We ran HSE12s on IrPt₂Cu₃ (Pmmm) and found that its min. optical phonon freq. at Γ (imag. as negative) is 74.96 cm-1.